Calculated properties

According to r2SCAN+rVV10, NO on a-Al$_2$O$_3$ with 7.2 F per nm² (coverage 0.90 per nm², intact) (remark: one small patch, and a learned potential made the glass; the surface is metastable, as it has a lower form) has a shortest adsorbate–surface N–Al distance of 2.22 Å and a largest N-O bond length change, adsorbed minus free molecule of -0.008 Å.
At the DD-PBE0 on HSE06 geometries level, a fluorine–gold defect pair ($\mathrm{F_{i}}$–$\mathrm{Au_{Si}}$) in Si (charge 0, spin 1, about Cs symmetry, nucleus: Au with 5 Si at 2.41 to 2.96 Å and 1 F at 2.50 Å, part of the defect, 2.41 Å from the atom with the most spin) (remark: the ground state is unsure) shows a Voronoi atomic spin population ρ of 0.251 electrons.
According to r²SCAN, Cl interstitial in amorphous In-Zn-O (In:Zn = 1:2) (charge -1, as a chloride ion, with Cl bonded to In at 2.64 Å, Zn at 2.82 Å, In at 2.89 Å) (remark: a learned potential made the glass) has a highest harmonic vibrational frequency of the defect atoms (host fixed) of 242 cm-1 and a Bader charge on that Cl atom of -0.71 e.
At the harmonic transition-state theory on optB88-vdW//rev-vdW-DF2 level, the reaction cyclo[CCH(O)CH2CH2CCHCH2CH2]* + O* → cyclo[CCH(O)CH2CH2CCHCH2CH]* + OH* on Rh(111) (remark: the same calculation in rev-vdW-DF2 missed its lab check on barriers; only an estimate, as no saddle converged) shows a log10 of the forward reaction rate per site in s⁻¹ at unit coverages and 200 °C of 2.5, a log10 of the forward reaction rate per site in s⁻¹ at unit coverages and 300 °C of 4.4, a log10 of the forward reaction rate per site in s⁻¹ at unit coverages and 400 °C of 5.7 and a base-10 logarithm of the per-site reverse rate constant in s⁻¹ at 300 °C and unit coverages of 3.0.
At the r2SCAN+rVV10 level, polar orthorhombic (Pca21) HfO2 with C on 6.25% of the cation sites (stress-free, one quasi-random Hf30C2O64 cell, single domain, axis 1 the long one and 3 along the polarization as counted from fluorite) shows a clamped-ion piezoelectric constant e33 of 0.55 C/m², an e33 (internal-strain contribution) of -1.28 C/m² and a clamped-ion elastic modulus C33 of 470 GPa.
According to HSE, a vacancy–indium defect pair ($\mathrm{Vac_{O}}$–$\mathrm{In_{Hf}}$) in m-HfO$_2$ (charge -2, spin 1/2, on the O site with 3 Hf at a mean 2.08 Å, about C1 symmetry, nucleus: Hf with 7 O at 2.04 to 2.26 Å, 5.8 Å from the atom with the most spin) (remark: hardly checked against measurements for such a metal; the orbital term is left out, and may be large; the isotropic part lacks core polarization) has an isotropic hyperfine coupling constant of ¹⁷⁷Hf of 9.72 MHz and an axial part (A∥ − A$_{iso}$)/2 of the ¹⁷⁷Hf hyperfine tensor of -0.34 MHz.
At the r²SCAN level, a free-standing 2.23 nm thick (110) film of NiAl (space group Pm-3m) (11 atomic layers) (remark: this method missed its lab check on elements' work functions) shows an electron work function of 4.83 eV.
According to r2SCAN+rVV10 with HSE06 band edges, tungsten-site indium in 2H-WSe$_2$ (remark: this method missed its lab check) has an E(−/0) - E$_{VBM}$ of 0.64 eV, an E$_{CBM}$ - E(−/0) of 0.87 eV, an E(2−/−) - E$_{VBM}$ of 1.11 eV and an E$_{CBM}$ - E(2−/−) of 0.39 eV.
At the r2SCAN+rVV10 level, the etch step (*Si)SiH3 + H(g) → *Si• + SiH4(g) (H• breaking the last Si-Si back bond; once the site has reacted with 2 H2) on Si0.5Ge0.5(100)-(2×1), with one H on each dimer atom (at a site where one Si atom starts bonded to H at 1.49, H at 1.49, H at 1.49, Si at 2.35 Å, 1.22 nm² cell) (remark: this method missed its lab check on barriers; no saddle was found; one random arrangement of the alloy; semilocal DFT tends to lower or remove radicals' barriers) shows a reaction barrier with respect to the path's starting point of 0.00 eV and a maximum energy climb along the path through desorption, from any state to a later one of 0.24 eV.
According to scalar-relativistic r2SCAN, a pair of neutral Ba and Hg atoms in vacuum (lowest electronic state found) has a gap from the lowest to the next electron configuration found with the atoms 1.1 Å apart of 0.96 eV, a gap from the lowest to the next electron configuration found with the atoms 1.2 Å apart of 0.99 eV, a gap from the lowest to the next electron configuration found with the atoms 1.5 Å apart of 0.99 eV, a gap from the lowest to the next electron configuration found with the atoms 1.6 Å apart of 0.95 eV, a gap from the lowest to the next electron configuration found with the atoms 1.8 Å apart of 0.75 eV and a gap from the lowest to the next electron configuration found with the atoms 2 Å apart of 0.45 eV.
According to rev-vdW-DF2, tetragonal ZrAl$_3$ has a nearest-neighbour Al-Al distance of 2.834 Å and a d$_{min}$(Al-Zr) of 2.836 Å.
According to RPBE, adsorbed HI on clean Pnma NiSi(010), with b the shortest cell edge (coverage 0.89 per nm², intact) (remark: not checked against measurements; the thin slab distorts; at best metastable, as a reacted form is lower in r2SCAN+rVV10) has a ΔE$_{ads}$ (negative means binding) of -0.11 eV.
According to rev-vdW-DF2, the reaction Ru(tmm)(CO)3* → Ru(CO)3* + tmm* on Ru/Si-terminated CsCl-type RuSi(110) (tmm: trimethylenemethane) (remark: this method missed its lab check; the saddle is mainly another motion than the bond's breaking) has an activation barrier relative to the adsorbed reactant of 1.46 eV and an E$_{TS}$ − E(gas-phase reactant) of 0.98 eV.
At the r²SCAN level, the polar Pca2₁ phase of ZrO$_2$ with 6.25 cat.% Y and compensating vacancies on 1.56% of O sites ((001) film at +1% biaxial strain, one quasi-random Zr30Y2O63 cell, single domain, axis 1 the long one and 3 along the polarization as counted from fluorite) (remark: not checked against measurements) shows an out-of-plane d$_{33}$,f of a substrate-clamped film of -4.55 pm/V.
At the PBE0-D3(BJ) on r2SCAN+rVV10 geometries level, the reaction Si-H + H2 → Si-H + H2 of one molecule with one Si-H bond in amorphous Si$_{44}$N$_{62}$H$_{26}$ (a model of SiN:H at 20 at.% H concentration) (at one 1.49 Å bond picked for a low transition state, with the attacked Si bonded to 1 H and 3 N, and the leaving H to 1 Si) (remark: the same calculation in r2SCAN+rVV10 missed its lab check on reaction energies; the glass is a bond-switching model; an exchange, so it measures only a rearrangement of the glass) shows an energy change on reaction (starting from the free gas and the empty glass, by-product lost to the gas phase, negative if energetically favoured) of 0.00 eV.
According to r2SCAN+rVV10, La-doped wurtzite Al$_{0.83}$Sc$_{0.17}$N with La on 8.33% of cation sites (stress-free, one quasi-random Al36Sc8La4N48 cell) (remark: not checked against measurements) has an a of 3.256 Å and a lattice parameter c of 5.090 Å.
At the HSE06 on r2SCAN geometries level, an O atom (bonded to 2 In and 1 Ga; 3.05 Å from the defect) at an O vacancy holding one H (charge +1; as H on metal; the missing O was bonded to 1 In, 1 Ga and 1 Zn; nearest metals Ga at 1.7 Å, Zn at 2.1 Å, In at 2.1 Å, In at 3.6 Å and In at 3.8 Å) in amorphous phase of In-Ga-Zn-O with 2:1:1 cation stoichiometry (remark: such values missed their lab check; a learned potential made the glass) shows a ¹⁷O QCC (C_Q) of 5.58 MHz.
According to r2SCAN+rVV10, a polar o-phase (Pca21) ZrO$_2$ (100) film with 6 layers of metal ions and vacuum on both sides (polar axis c, with 1 H2O taken up on each face per 26 Å² cell) (remark: not checked against measurements) has a cation layer 1–2 spacing change vs. bulk (layer 1 at surface, avg. of both sides) of 0.1 %, a cation layer 2–3 spacing change vs. bulk (layer 1 at surface, avg. of both sides) of 0.4 % and a cation layer 3–4 spacing change vs. bulk (layer 1 at surface, avg. of both sides) of 0.3 %.
According to GGA-PBEsol, BaIrIn$_2$ (space group Cmcm) (r2SCAN structure, axes a < c < b) has a ballistic conductance per unit area across the (001) plane of 0.378 ×10¹⁵ S/m², a ballistic conductance per unit area across the (100) plane of 0.427 ×10¹⁵ S/m², a ballistic conductance per unit area across the (010) plane of 0.262 ×10¹⁵ S/m², a ballistic conductance per unit area across the (110) plane of 0.413 ×10¹⁵ S/m², a ballistic conductance per unit area across the (101) plane of 0.416 ×10¹⁵ S/m² and a ballistic conductance per unit area across the (011) plane of 0.365 ×10¹⁵ S/m².
According to r2SCAN+rVV10, the reaction NH3(g) → N(surface) + 3/2 H2(g) on initially clean Mo(100) after adsorption of 10.1 N atoms per nm² (0.79 nm² cell) (remark: this method missed its lab check; a rebuilt layer, which a real surface needn't reach; r2SCAN+rVV10's magnetism here may be an artefact) has an average reaction energy from zero to this coverage of -1.14 eV.
At the PBE0-D3(BJ)//ωB97X-D3(BJ) level, the reactant complex of the gas-phase reaction Hf(CH3O)3Cp + cyclo[OSiH2OSiH2] → Hf(OSiH2OSiH2OCH3)(CH3O)2Cp (singlet; second reactant: a molecular model of a siloxane ring of two Si; surface modeled: silica) (remark: not checked against measurements) shows an enthalpy change from the free reactants at 298 K of -58.9 kJ/mol.
According to a collision-limit estimate on r2SCAN-D4//PBE0-D3(BJ) with Lindemann falloff, the gas-phase reaction cyclo[C(CH2CH3)CH2CH2CH2CH2CH] → cyclo[C(CH2)CH2CH2CH2CH2CH] + CH3 (remark: not checked against measurements) has a log10 of the upper-bound first-order rate constant (s⁻¹) at 300 °C under 100 Pa of N$_2$ of -6.0.
According to r2SCAN on r2SCAN+rVV10 geometries, aluminum substituted on the hafnium site at the 180° domain wall on (010) in ferroelectric Pca2_1 Hf$_{0.5}$Zr$_{0.5}$O$_2$ (with the tetragonal pattern kept and the polar layers in register, cations ordered in planes that alternate along c, at +1% biaxial strain across the polar axis, charge -1, defect at (0, 0, 0) of the non-polar parent's cell, one defect per 53 Å² of wall, wall moving with oxygen staying in its cation tetrahedron) (remark: not checked against measurements) has a domain-wall motion barrier without the defect, for the same wall area of 0.203 eV.
According to r2SCAN+rVV10//rev-vdW-DF2, the surface reaction SiH$_2$N(CH$_3$)$_2$* → SiHN(CH$_3$)$_2$* + H* on the Si-terminated PtSi(011) surface (axes b < a < c) (remark: the same calculation in rev-vdW-DF2 missed its lab check) has an activation barrier relative to the adsorbed reactant of 1.01 eV.